DFT results

crystal & case & method & remark & result \\
\hline
chlorine substituting for oxygen in amorphous indium gallium oxide with In:Ga = 2:1 & at an O site originally bonded to In at 2.08 Å, In at 2.14 Å, In at 2.15 Å, In at 2.40 Å, Fermi level at the conduction band minimum, against ½Cl2 and ½O2 & HSE06 (relaxed in HSE06) & a learned potential made the glass; not checked against measurements; one site in one model & E^f (q = +1) 2.31 eV \\
TiN(111)/a-HfO$_{2}$/TiN(111) stack with 5.2 additional O atoms per nm² & interface 2 & PBEsol & one small model of the interface; the same calculation in HSE06 failed its lab check on electron barriers & hole barrier height from the Fermi level to the oxide VBM 3.35 eV \\
Si(nPr)Cl3 adsorbed on amorphous Si2N2O with 1.7 NH2, 3.4 OH and 3.4 NH per nm² & coverage 0.85 per nm², intact & ωB97M-V//r2SCAN+rVV10 & not checked against measurements; one small patch, and a learned potential made the glass; the surface is metastable, as it has a lower form & adsorbate binding energy E$_{b}$ (more negative = stronger binding) -0.70 eV \\
reaction AlH2(acac)* → AlH(acac)* + H* on Al/Sc-terminated Al3Sc(111) & acac: acetylacetonate & RPBE//rev-vdW-DF2 & the reactant is unbound in this method, so this means little & E$_{a}$ from the adsorbed reactant 0.05 eV \\
CH$_{3}$C(O)$_{2}$CHC(CH$_{3}$)O* + O* → CH$_{3}$C(O)$_{2}$CHC(CH$_{2}$)O* + OH* on Rh(211) & - & rev-vdW-DF2 & - & d$_{TS}$(C-H), breaking bond 1.43 Å; TS H···O distance (bond formation) 1.20 Å; modulus of the imaginary harmonic frequency of the transition structure on a rigid slab 1204 1/cm; Q$_{ads}$^TS (Bader, net) -1.83 e; ZPE correction to the forward barrier -0.10 eV \\
clean (100)-oriented TiN surface & C atom (bonded to 4 C) of intact adsorbed tBuCOOH, coverage 0.86 per nm² & PBEsol ΔSCF on r2SCAN+rVV10 geometries & its lab check passed, but had no case like this; at best metastable, as a reacted form is lower; the hole is probably overscreened in this small cell & C 1s core-electron binding energy (CEBE) from E$_{F}$ on a scale anchored to one measured line 286.19 eV \\
bare W(100) surface & one impact of a neutral 8 eV He atom, incident along the normal, on a line that passes 0.90 Å from W at the top and 1.31 Å from W 1.5 Å below the top, slab at 0 K, depths below the host's highest atom, negative above it & r2SCAN molecular dynamics & one trajectory, not a mean & substrate kinetic energy E$_{k}$ at 92.9 fs 0.09 eV \\
clean Ge(100)-p(2×2) surface with asymmetric dimers & Si atom (in Cl2HSi; bonded to H and 2 Cl, and to Ge of the surface) of reacted SiHCl3 (split into Cl2HSi (on Ge) and Cl (on Ge)), coverage 0.78 per nm² & r2SCAN ΔSCF on r2SCAN+rVV10 geometries & its lab check passed, but had no case like this; other products may be lower & Si 2p3/2 core-level binding energy (CLBE, from the surface's pre-adsorption vacuum level, aligned to one measured peak) 106.49 eV \\
NO overlayer on Pt(111) & 1.29 nm² cell & harmonic free energies on rev-vdW-DF2 & rough, and ignores reactions & equilibrium θ under NO (10 Pa, 200 °C) 9.3 per nm²; equilibrium θ under NO (10 Pa, 300 °C) 4.7 per nm²; equilibrium θ under NO (10 Pa, 400 °C) 4.7 per nm² \\
the gas-phase ion-pair formation e⁻ + AlMe3(CO) → AlMe2(CO)⁺ + CH3⁻ + e⁻ & - & B2GP-PLYP-D3(BJ)//ωB97X-D3(BJ) & not checked against measurements & minimum energy thermochemically required for the reaction at 0 K 9.19 eV \\
Cl at the coincidence interface of Rh(111) with TiN(001) & one solute atom per 1.00 nm², matched at 16:11 surface cells, rotated by 4.3°, TiN strained by 2.4% and -0.8% & PBEsol & the same calculation in r2SCAN missed its lab check; an idealized interface, with no sites tried inside the TiN & Rice-Wang change in work of separation per solute atom, solute on the Rh fracture surface (negative if embrittling) -3.19 eV \\
the reaction Al(C2H5)2(Cp)* → Al(C2H5)2* + (Cp)* on Al/Rh-terminated RhAl(110) & - & harmonic transition-state theory on optB88-vdW//rev-vdW-DF2 & the same calculation in rev-vdW-DF2 missed its lab check on barriers & log10(k$_{1}$/s⁻¹), forward step, T = 200 °C 8.5; log10(k$_{1}$/s⁻¹), forward step, T = 300 °C 9.6; log10(k$_{1}$/s⁻¹), forward step, T = 400 °C 10.3; base-10 logarithm of the per-site reverse rate constant in s⁻¹ at 300 °C and unit coverages 8.0; log10 of the reaction probability per incident gas molecule at 300 °C 0.0 \\